First-principles data

When ordered Hg0.6Zn0.4S0.2Te0.8 (Cm) is calculated with r2SCAN, the calculated band gap is 0.21 eV.
When GaRh2Ta (I4/mmm) (on the lattice of HfRh2Ga) is calculated with HISS, the calculated band gap is 0.00 eV.
When La3Zn2Ga (Cmmm) is calculated with PBEsol, the calculated band gap is 0.00 eV.
We ran HSE06 on PbAl4Co5 (P4/mmm) and found that its calculated band gap is 0.00 eV.
We ran TASK on RuRb2O2Cl4 (I4/mmm) (on the lattice of Cs2RuO2Cl4) and found that its calculated band gap is 1.81 eV.
We ran HSE12 on TaNbWMo3 (Pm) and found that its calculated band gap is 0.00 eV.
When Cd2Sn2As2BiSb (C2) (at 1 GPa) is calculated with HSE06 (remark: doubtful: the gap is so narrow that the bands may be crossed or inverted), the calculated band gap is 0.12 eV.
When Ag2MgSiSe2S2 (Pc) is calculated with HSE06, the calculated band gap is 2.40 eV.
We ran PBEsol on ordered Mg0.75Hg0.25S (P-43m) (-1.5% uniaxial strain along [001]) and found that its calculated band gap is 1.86 eV.
When RuVMo4 (P4/mmm) (on the lattice of Nb4VRu) is calculated with HSE12s, the calculated band gap is 0.00 eV.
We ran HSE06 on MoGeO2 (C2/m) and found that its calculated band gap is 0.00 eV.
When W3Ta2Nb (Amm2) is calculated with r2SCAN, the calculated band gap is 0.00 eV.